Calculated properties

indium gallium zinc oxide InGaZnO4 (P2/m), (O_{i}–Al_{Ga}) defect complex, cation-ordered cell, M = 0 μB at charge +2, M = 1 μB at charge +1
functional: HISS
remark: one vibration describes it poorly; the carrier changes its orbital on the way; such barriers missed their lab check, and real ones can be far lower
classical activation energy for hole capture at charge +1, from the CC diagram: 1.25 eV

aqueous ScCl2(H2O)-OSc(OH)2(H2O) + H2O2 reaction (Sc–O cleaved, etchant O–O bond preserved, Sc2O3 cluster model), 3 additional explicit waters, etchant concentration 1 mol/L, via initial coordination of the entering group to the metal
functional: PBE0-D3(BJ)/SMD//B3LYP-D4
remark: this method missed its lab check; the change with temperature is unreliable; the metal has fewer neighbors than in many solids, so may react far more easily than its film; the metal may hold too few waters; ωB97M-V's barriers on metals are below measured ones; forms with a further bridge, which can be much lower, were left out
log10(k_Eyring/s⁻¹) per bond at 80 °C with 1 mol/L etchant: 5.7

clean GaAs(110) surface, surface Ga atom (bonded to 3 As, and to Co of the adsorbate; 0.3 Å below the adsorbate-free surface's top heavy atom) beside intact adsorbed CoCp(CO)2, surface coverage 0.74 nm⁻²
functional: PBEsol ΔSCF on r²SCAN+rVV10 geometries
remark: its lab check passed, but had no case like this
XPS chemical shift of Ga 2p3/2 from the substrate component: 0.12 eV

gallium nitride GaN, (Mg_{Ga}–Li_{Ga}) defect complex, net magnetization 2 μB (q = -1), 1 μB (q = -2)
functional: DD-r²SCAN
remark: the pair isn't bound at some charges
double acceptor level (−/2−) above E_v: 1.28 eV
double acceptor level (−/2−) below E_c: 2.41 eV

monoclinic HfO2, (Vac_{O}–Sr_{Hf}) defect complex, charge -1, spin 1/2, on the O site with 3 Hf at a mean 2.08 Å, about C1 symmetry, nucleus: Hf with 6 O at 1.98 to 2.24 Å, 3.56 Å from the atom with the most spin
functional: HSE06
remark: hardly checked against measurements for such a metal; the orbital term is left out, and may be large; the isotropic part lacks core polarization
hafnium-177 hyperfine interaction tensor eigenvalue closest to zero: 117 MHz
hafnium-177 hyperfine interaction tensor eigenvalue with the middle absolute value: 119 MHz
¹⁷⁷Hf A-tensor eigenvalue of largest magnitude: 153 MHz

reaction Pt(CH3)3(Cp)* → Pt(cyclo[CCHCHCHCH])(CH3)3* + H* on Si-terminated PtSi(011) (axes b < a < c) precovered with 17.7 Pt per nm², lateral cell area: 1.58 nm²
functional: harmonic transition-state theory on RPBE//rev-vdW-DF2
remark: the surface itself rearranges; may be too fast, as any rise to the separated fragments isn't counted
log10 of the reactive sticking coefficient at 300 °C: -13.0

α-quartz SiO2 (P3221), S on O's site next to interstitial H, charge 0, spin 1/2, about C1 symmetry, nucleus: O with 2 Si at 1.61 Å, 2.45 Å from the atom with the most spin
functional: r²SCAN on HSE06 geometries
remark: this charge is never the stable one
oxygen-17 quadrupole coupling constant (QCC): -5.38 MHz
spin-up minus spin-down electron count in the atom's Voronoi cell: 0.012 electrons

non-polar Pbcn phase of HfO2 with 6.25% of the cations replaced by In and 1.56% of the O sites vacant for charge compensation, epitaxial constraint: polar phase (001), biaxial strain 0%, orientation of lowest energy for this phase, 1 SQS, Hf30In2O63
functional: r2SCAN
remark: not checked against measurements
min(a_pc, b_pc, c_pc): 5.040 Å
intermediate pseudocubic lattice parameter: 5.248 Å
longest pseudocubic axis: 5.626 Å

amorphous In-Ga-Zn-O (In:Ga:Zn = 4:1:1), O atom (bonded to 4 In; 2.27 Å from the defect) at an O vacancy (charge +2; the missing O was bonded to 4 In; nearest metals In at 2.0 Å, In at 2.6 Å, In at 2.6 Å, In at 2.7 Å and In at 3.6 Å)
functional: r2SCAN
remark: not checked against measurements; a learned potential made the glass; includes a lasting rearrangement of the glass; without the cell's charged background, about 0.2 eV higher per unit of positive charge; with the core hole its sign may differ
O 1s binding energy shift in the initial-state approximation, relative to the O mean in the pristine film: 0.63 eV
initial-state contribution to the O 1s binding energy shift, referenced to the same atom with no defect present: 0.49 eV

the 180° domain wall on (010) in polar orthorhombic (Pca21) Hf0.875Ce0.125O2, with the tetragonal pattern reversed and the polar layers in register, which is locally Pbca, one random arrangement of 168 sites
functional: HSE06 on r²SCAN+rVV10 geometries
remark: not checked against measurements
domain wall formation energy per unit area: -17 mJ/m²

substitutional Ti on the Al site of the Σ9(221)[1-10] symmetric tilt grain boundary in CsCl-type RuAl, 1.25 at/nm² of solute
functional: r2SCAN
remark: not checked against measurements; the solute's site lies off the boundary plane
minimum E_seg with respect to an equivalent bulk RuAl site (negative if bound): 0.05 eV

H-terminated Ge(111) (one H per surface Ge atom), etch step (*Ge)SiI3 → *GeI + SiI2(g) (SiI2 leaving), 1.25 nm² slab model
functional: transition-state theory on HSE06-D3(BJ)//r²SCAN+rVV10
remark: r2SCAN+rVV10 missed its lab check on barriers; the products lie above the transition state
log₁₀[k(25 °C)/s⁻¹] for the barrier-crossing step: -11.9
log₁₀[k(250 °C)/s⁻¹] for the barrier-crossing step: -1.2
log₁₀[k(600 °C)/s⁻¹] for the barrier-crossing step: 4.5

pristine Ir(111) slab, band of the Ir-F stretch of F bonded to Ir (mixed with the skeletal bend at B bonded to two F and Ir; one mode per cell) at the reacting site before the step F* + BF2* → BF3 (earlier: BF3 dissociates at its bond to F), A_cell = 1.0 nm²
functional: r²SCAN+rVV10
⟨d⟩ of the stretching bonds: 1.977 Å
longitudinal interatomic force constant (Cartesian IFC) of the bond: 15.1 eV/Å²
weight of the assigned motion in the band: 72 %

a Ga vacancy near the interface of Al2SiO5 on GaN(0001), 3.5 Å into the GaN from interface 1, the Ga face, (0001), of GaN against Al2SiO5
functional: HSE06
remark: one site in one model; this method missed its lab check
E_t − E_v (-2/-3), GaN: 2.41 eV

wurtzite Al0.67Sc0.33N(0001) capacitor with short-circuited Mo(110) electrodes, 8 cation planes thick, ordered alloy with zigzag chains of the rarer cation, bcc Mo strained to fit the film, abrupt single-domain model, polarized from bottom to top, with one N vacancy in the layer of cation plane 7 from the bottom, one per 83 Å², neutral cell
functional: r²SCAN+rVV10
remark: not checked against measurements
relaxed vacancy–Sc nearest-neighbor distance: 1.96 Å
relaxed vacancy–Al nearest-neighbor distance: 1.98 Å

SrF2(111) slab, ligand transfer F* + Sn(acac)2 → acac* + SnF(acac), which hands acac to a top Sr atom (originally bonded to 7 F), A = 1.29 nm² per surface cell
functional: rev-vdW-DF2//r²SCAN+rVV10
remark: not checked against measurements
reactant adsorption energy before reaction (negative means binding): -0.95 eV
energy change of reaction, separated reactants to products after desorption: 0.28 eV

indium aluminum nitride InAl7N8 (Cm), Pd_{In} defect, ordered phase of the alloy
functional: r²SCAN with HSE06 band edges
no-phonon line energy for hole trapping by the defect in charge state -1: 2.80 eV
Franck–Condon relaxation energy on hole trapping by the -1 charge state: 0.54 eV
average phonon energy for hole capture in charge state -1: 78 meV
lower limit on the Huang–Rhys factor for hole capture by a center of charge -1: 6.9
crossing-point barrier for nonradiative multiphonon hole capture by the center in charge state -1: 2.39 eV
PL band width W(300 K) for hole capture by the -1 state: 0.51 eV

TaC (Fm-3m), S trapped at a vacancy of C, S next to 6 Ta and 12 C
functional: r2SCAN
lowest of the three local vibrational mode energies of S (host atoms fixed): 48 meV
intermediate ħω of the three localized S modes in a rigid host lattice: 48 meV
vibrational quantum hν of S in a rigid host (stiffest of three modes): 48 meV

interstitial Ir in amorphous ZrSiO4, q = 0, ensemble mean over amorphous models, lowest-energy site in each
functional: PBEsol on r²SCAN geometries
remark: not checked against measurements; a learned potential made the glass
E_sol (ref. bulk Ir): 3.71 eV
solution energy with a gas-phase Ir atom as reference: -4.66 eV

PdSi (Pnma), free-standing 0.93 nm diameter [001] nanowire, 28 atoms per repeat, as Pd14Si14, 300 K, current along the wire
functional: RPBE on rescaled r²SCAN geometries
remark: not checked against measurements; partly reconstructed from the ideal cut
ballistic conductance G_b with E_F shifted by -0.2 eV: 1.87 G₀
ballistic conductance G_b with E_F shifted by -0.1 eV: 1.97 G₀
ballistic conductance G_b with E_F shifted by +0.1 eV: 2.03 G₀
ballistic conductance G_b with E_F shifted by +0.2 eV: 2.62 G₀

interstitial Si near the interface of SiO2 on Si(001) (model 3), 5.4 Å into Si from interface 1, 4 Si bonds at q = +2, 4 Si bonds at q = -1
functional: HSE06
remark: one site in one model; one charge is only metastable; the defect moves or rebonds away from this site; this method missed its lab check
energy level above the valence band of silicon for a vertical change of charge state from -1 to 0: 1.13 eV
energy gained by relaxing the defect in charge state 0 from the geometry of charge state -1: 0.11 eV
mass-weighted displacement ΔQ between charge states 0 and -1: 1.9 amu^½ Å

MoS2, 6 layers, stacked AbA BcB CaC BcB AbA BcB, atomic planes listed from the bottom, A/B/C for anions and a/b/c for cations
functional: r²SCAN+rVV10
remark: not checked against measurements
mean electrostatic potential at the atomic positions in layer 5 referenced to that in layer 4 (bottom layer counted first): 54.8 mV
upward e⁻ transfer (layer 4 → layer 5): -1.78 ×10¹² cm⁻²
mean electrostatic potential at the atomic positions in layer 6 referenced to that in layer 5 (bottom layer counted first): -61.3 mV
upward e⁻ transfer (layer 5 → layer 6): 1.84 ×10¹² cm⁻²

gaseous dichloro(methyl)aluminium (AlMeCl2), C atom (bonded to 3 H and Al), isolated-molecule calculation
functional: all-electron r²SCAN ΔSCF on r²SCAN+rVV10 geometries
remark: its lab check passed, but lacked some of these elements
shift in C 1s core ionisation energy relative to carbon attached to 4 H in CH4 gas: -0.47 eV

amorphous In2O3, O atom (neighbours In at 2.05 Å (which has 6 O), In at 2.05 Å (5 O), In at 2.15 Å (6 O)), defect-free, quenched sample 6, 1 eV broadening, energy scale calibrated to ZnO's measured peak
functional: r²SCAN with a full core hole
remark: such values missed their lab check; a learned potential made the glass
O K-edge absorption onset at a cross section of 0.25 Mb: 531.13 eV
E_centroid (O K-edge XAS, 528–548 eV): 538.30 eV
location of the 1st of 3 maxima in the O K-edge absorption cross-section: 533.3 eV
photon energy of O K-edge absorption peak 2 of 3: 537.6 eV
photon energy at the 3rd of 3 O K-edge absorption maxima: 542.6 eV

migration of the S atom from a deeper site toward the Si-terminated (110) surface of Mo3Si, 1.5 × 10¹⁴ S atoms/cm², migration from the most favorable site 2.15–4.3 Å deep to the most favorable one no deeper than 2.15 Å
functional: r²SCAN+rVV10 + harmonic transition-state theory on rescaled rev-vdW-DF2 geometries and vibrations
remark: not checked against measurements; metastable, as a structure with a displaced host atom lies over 1 eV lower
log₁₀[k(200 °C)/s⁻¹]: 2.3
log₁₀[k(300 °C)/s⁻¹]: 4.1
log₁₀[k(400 °C)/s⁻¹]: 5.4

gallium aluminum phosphide GaAl3P4 (P-43m), Hf_{Al} defect, ordered phase of the alloy
functional: r²SCAN with HSE06 band edges
remark: a further charge may be stable; this method missed its lab check
maximum stable charge state, q_max: 1 e
lowest stable charge state q: 0.00 e

As_Ga near the interface of pseudomorphic In0.5Ga0.5As on InP(001), 2.3 Å into the In0.5Ga0.5As from interface 1, site bonded to 4 As
functional: HISS
remark: one site in one model; the same calculation in HSE06 missed its lab check
defect effective U parameter centered on charge state +1: 0.33 eV

prereaction complex for gas-phase formation of RhH2(PH2)(CO)3 from RhH(CO)3 and PH3 by oxidative addition (OA), calculated as a singlet
functional: ωB97X-D3(BJ)
molar entropy at 298 K and 1 bar referenced to the isolated reactants: -149.1 J/(mol K)
Σq_Hirshfeld (atoms of reactant 1): -0.11 e

dissociation of adsorbed Ta(CH3)3Cl2 into adsorbed Ta(CH3)2Cl2 and CH3 on Al-terminated Al3Ta(110) with 17.2 preadsorbed H atoms per nm², lateral cell area: 1.4 nm²
functional: RPBE//rev-vdW-DF2
remark: the surface itself rearranges; the layer rearranges into a higher form than its reference, and a lower one may exist; the search may have missed a lower arrangement of the layer; may include a further rebuilding of the surface; only an estimate, as no saddle converged; DFT didn't follow the whole path; the reactant is unbound in this method, so this means little
reaction barrier measured from the adsorbed reactant: 1.30 eV

tetragonal SrTiO3 (I4/mcm), Mo on Ti's site, net spin 0 μB at charge +2 and 1 μB at charge +1
functional: HSE06 + one-dimensional multiphonon theory
remark: the carrier changes its orbital on the way; depends on the cell's size; may include a distortion of the host itself; from an extrapolated curve; such values missed their lab check badly, and real capture can be far faster
direct MPE electron capture cross section at 300 K (initial charge +2): 1.8e-14 cm²
direct MPE electron capture cross section at 150 K (initial charge +2): 3.3e-14 cm²
direct MPE electron capture cross section at 450 K (initial charge +2): 1.3e-14 cm²
electron capture coefficient C_n at 300 K by direct multiphonon capture, initial charge state +2: 2.1e-07 cm³/s
E_σ for electron capture near 300 K, initial charge state q = +2: -0.02 eV

hafnon (HfSiO4), (Vac_{Hf}–Si_{Hf}) defect complex, most stable geometry for each charge state
functional: HSE06
remark: the supercell may bias an open shell's anisotropy; not checked against measurements
ΔE_f (q = 0) at a hydrostatic volume change ΔV/V_0 = -1.5%: 94 meV
ΔE_f (q = 0) at a hydrostatic volume change ΔV/V_0 = +1.5%: -167 meV
formation enthalpy change of the defect in charge state 0 with -2% equibiaxial strain in the (001) plane: -294 meV
formation enthalpy change of the defect in charge state 0 with +2% equibiaxial strain in the (001) plane: -176 meV
strain-induced shift in formation energy for the lowest-energy defect orientation, uniaxial stress along [100], -1% strain, q = 0: -87 meV
strain-induced shift in formation energy for the lowest-energy defect orientation, uniaxial stress along [100], +1% strain, q = 0: -64 meV

Rh in place of one Zr atom 1.1 Å below the Si-terminated ZrSi2(021) surface, axes c < a < b
functional: rev-vdW-DF2
Rh z-coordinate relative to the top atoms of the clean slab (positive towards vacuum): -1.54 Å
Rh off-centering distance: 0.56 Å
nearest-neighbor Rh–Si distance: 2.39 Å
Bader net atomic charge Q(Rh): -0.80 e
maximum displacement of the host atoms: 0.62 Å